Calculated properties

A (11-20)-oriented surface of rhombohedral ordered Ga1.5Al0.5NP [R3m] (8.8 Å film) was studied in PBEsol, where its E_vac − E_CBM equals 4.62 eV.
Within PBEsol, a (100)-oriented surface of tetragonal Mn5ZnGa2 [I4/mmm] (3.8 Å film) (remark: doubtful) is found to have a density of states within about 0.2 eV of the Fermi energy of 0.858 states/eV per atom, a spin polarisation near the Fermi level of -37.11 % and a maximum spin magnetic moment on a single atom of 3.117 Bohr magnetons.
A neutral Se vacancy (next to 1 Bi and 2 In) in Bi2InSe4Cl [C2/m] (24-atom cell, from the pure elements) was studied in HSE06 (remark: doubtful: it includes the strain energy of another functional's geometry), where its defect formation enthalpy ΔH_f equals 2.55 eV.
Within r2SCAN+rVV10, a neutral O interstitial defect in tetragonal Ca2La4As3N2 [I4/mmm] (33-atom cell, from the pure elements) is found to have a defect formation enthalpy ΔH_f of -3.30 eV.
An As atom occupying a Se lattice site (6-fold site) in rhombohedral Sb2Se2Te [R3m] (1 in 14) was studied in r2SCAN+D3(BJ), where its lattice parameter a equals 4.098 angstrom, its lattice constant c equals 29.50 angstrom, its mean distance between the dopant and its 6 nearest neighbours equals 2.907 angstrom and its change in average atomic volume equals -0.884 %.
A (001)-oriented surface of cubic YGaF6 [Fm-3m] (12.2 Å film) was studied in r2SCAN+D3(BJ)-ATM, where its E_vac − E_CBM equals 2.87 eV.
Ge substituting for Al in NbCo3Al2 [P4/mmm] (1 in 8) was studied in PBEsol, where its density of states within about 0.4 eV of the Fermi energy equals 0.567 states/eV per atom.
Within r2SCAN, Zn2CuAg [Imma] is found to have a density of states within about 0.4 eV of the Fermi energy of 0.253 states/eV per atom.
A Zr atom occupying a Zn lattice site in chalcopyrite ZnSnP2 [I-42d] (1 in 10) was studied in PBEsol, where its substitution energy E_sub equals 0.84 eV.
NdAlH6 [R-3m] was studied in PBEsol+SOC, where its net spin moment equals 0.37 Bohr magnetons per atom.
The (010) surface of BaC2 [C2/c] (4.7 Å film) was studied in PET-OMat-S+D3(BJ) (machine-learned potential), where its γ_surf equals 0.64 J/m².
Within PBEsol+D3(BJ), the (010) surface of Ga2BiSbO8 [Cmmm] (10.0 Å film) (remark: doubtful: it includes the strain energy of another functional's geometry) is found to have a γ_surf of 0.97 J/m².
Within SG4, a (100) film of Pd8CuIn2 (about 13 Å thick (on the ordered crystal's own axes), with Sn for the outermost In) is found to have a calculated energy gap of 0.00 eV.
Within HSE06, neutral Si on the Mg site in tetragonal Mg2IrSi2 [P4/mbm] (40-atom cell, from the pure elements) (remark: doubtful: it includes the strain energy of another functional's geometry) is found to have a defect formation enthalpy ΔH_f of 1.23 eV.
Within r2SCAN+rVV10, a P atom occupying an O lattice site (site 1 of 2) in orthorhombic RuC4O4 [Ibam] (1 in 16) is found to have a lattice parameter a of 7.098 angstrom, a unit-cell parameter b of 14.16 angstrom, a lattice constant c of 5.739 angstrom, an average distance from the dopant site to its nearest neighbor of 1.576 angstrom and a change in average atomic volume of 5.602 %.
Within HSEsol, the (010) surface of PdAu6In2 [C2/m] (6.2 Å film) is found to have a calculated energy gap of 0.00 eV.
Within HSE06, a (10-10)-oriented surface of trigonal Sr2Ni3 [P-3m1] (10.5 Å film) (remark: doubtful: the cells may be in different spin or electronic states, so their differences needn't come from the stated change) is found to have a density of states within about 0.2 eV of the Fermi energy of 0.629 states/eV per atom.
Within PET-OMat-S (machine-learned potential), cubic Mn2FeSn [F-43m] is found to have a Voigt–Reuss–Hill shear modulus of 54.01 GPa, an E_VRH of 140.0 GPa, an elastic stiffness constant C11 of 147.9 GPa, an elastic stiffness constant C12 of 97.56 GPa, an elastic stiffness constant C44 of 89.52 GPa and an isotropic Poisson ratio (VRH) of 0.296.
Within r2SCAN, a Nb atom occupying an In lattice site (site 1 of 2) in monoclinic InVO4 [C2/m] (25% Nb) is found to have a net magnetic moment of the simulation cell (spin only) of 2 Bohr magnetons and a maximum spin magnetic moment on a single atom of 0.593 Bohr magnetons.
Within HSE06, a Zn atom occupying a Cu lattice site in rhombohedral Cu2Cr3SbS8 [R-3m] (1 in 4) (remark: doubtful: it includes the strain energy of another functional's geometry) is found to have a substitution energy E_sub of -1.24 eV.
The (10-11) surface of In6Al7 [R-3m] (14.3 Å film) was studied in r2SCAN, where its density of states within about 0.2 eV of the Fermi energy equals 0.439 states/eV per atom.
Within r2SCAN, a Sb atom occupying a Cu lattice site in monoclinic NaTl3Cu4Te2O12 [C2/m] (1 in 8) (remark: not the ground state; doubtful) is found to have a substitution energy E_sub of 0.36 eV.
A neutral Fe vacancy (next to 4 Fe and 4 Si) in Fe3Si [P4/mmm] (32-atom cell) was studied in LDA, where its density of states within about 0.4 eV of the Fermi energy equals 0.871 states/eV per atom, its spin polarisation near the Fermi level equals 11.80 %, its net magnetic moment of the simulation cell (spin only) equals 27.68 Bohr magnetons and its maximum spin magnetic moment on a single atom equals 2.273 Bohr magnetons.
Within vdW-DF-cx, the (001) surface of InTaO4 [C2/m] (6.6 Å film) (remark: doubtful: it includes the strain energy of another functional's geometry) is found to have a γ_surf of 1.26 J/m².
Within PBEsol, IrRh2Pt [P4/mmm] is found to have an elastic stiffness constant C13 of 220.2 GPa, an elastic stiffness constant C33 of 483.3 GPa, an elastic stiffness constant C44 of 185.9 GPa, an isotropic Poisson ratio (VRH) of 0.272, a polycrystalline longitudinal sound velocity of 5.542 km s⁻¹ and a polycrystalline transverse sound velocity of 3.100 km s⁻¹.
Within r2SCAN+SOC, a (110)-oriented surface of tetragonal Zr4Zn3Al [P4/mmm] (10.8 Å film) is found to have a density of states within about 0.2 eV of the Fermi energy of 0.946 states/eV per atom.
orthorhombic MgZn2S2Se [Imm2] was studied in PBEsol, where its lowest q = 0 optical phonon frequency ν_opt (minus sign if imaginary) equals 70.32 1/cm.
Within MACE-MPA-0 (machine-learned potential), BaAu2Sn [R-3m] is found to have a Voigt–Reuss–Hill shear modulus of 16.69 GPa, an E_VRH of 43.79 GPa, an elastic stiffness constant C11 of 71.48 GPa, an elastic stiffness constant C12 of 35.74 GPa, an elastic stiffness constant C13 of 23.93 GPa and an elastic stiffness constant C33 of 49.79 GPa.
Within HISS, a neutral O interstitial in Ta4Rh3 [P6/mmm] (28-atom cell) (remark: doubtful: the average over energy may be far from the value at the Fermi level itself, and can even change the other way) is found to have a density of states within about 0.4 eV of the Fermi energy of 0.465 states/eV per atom.
Within GLLB-SC, Ge5Si [C2/m] is found to have a directionally averaged hole effective mass (harmonic mean) of 0.071 m_0.
Within DD-r2SCANH, a neutral missing Br atom in trigonal Ca2H3Br [P-3m1] (54-atom cell) is found to have a calculated largest energy gap near the Fermi level of 1.886 eV, a calculated highest occupied to lowest unoccupied eigenvalue gap of 1.886 eV, a net magnetic moment of the simulation cell (spin only) of 1 Bohr magnetons and a maximum spin magnetic moment on a single atom of 0.016 Bohr magnetons.
monoclinic ordered ZrIrSi0.75Ge0.25 [Pm] was studied in r2SCAN, where its polycrystalline transverse sound velocity equals 3.216 km s⁻¹ and its elastic Debye temperature θ_D equals 420.9 K.